Simulation summary

Task: estimate the DD-PBE0 on HSE06 geometries result for a pair made of an interstitial F atom and Sn on a lattice site (Fᵢ–Sn_Si) in diamond cubic Si (charge 0, spin 1/2, about Cs symmetry, nucleus: Si with 3 Si at 2.33 to 2.34 Å and 1 Sn at 2.51 Å, 2.51 Å from the atom with the most spin, mean of 2 alike) (remark: this charge is never the stable one; probably depends on the cell's size; the isotropic part lacks core polarization).
Answer: Si-29 contact hyperfine constant -33.2 MHz and ²⁹Si anisotropic hyperfine parameter b (with A∥ = a + 2b) -2.73 MHz

Task: estimate the r²SCAN on HSE06 geometries result for Y incorporated on the Si sublattice (YSi) in beta-Si₃N₄ in P6₃/m, No. 176 (charge -2, spin 1/2, about Cs symmetry, nucleus: Si with 4 N at 1.70 to 1.74 Å, 5.29 Å from the atom with the most spin, mean of 2 alike) (remark: this charge is never the stable one; the isotropic part lacks core polarization).
Answer: Si-29 contact hyperfine constant -9.88 MHz and ²⁹Si anisotropic hyperfine parameter b (with A∥ = a + 2b) -0.82 MHz

Q: What does r²SCAN on HSE06 geometries give for a silicon–carbon divacancy (VSi–VC) in 3C-SiC in F4̄3m, No. 216 (3C polytype, charge -1, spin 1/2, about Cs symmetry, nucleus: Si with 4 C at 1.88 to 1.89 Å, 4.63 Å from the atom with the most spin, mean of 2 alike) (remark: the isotropic part lacks core polarization)?
A: The Si-29 contact hyperfine constant is -6.30 MHz and the ²⁹Si anisotropic hyperfine parameter b (with A∥ = a + 2b) is -1.18 MHz.